GFN1-xTB (tight binding) gives hexagonal cobalt disilicide (P6/mmm) (pressure: 4 GPa) an enthalpy with the P-3m1 phase taken as zero of 291.9 meV per atom.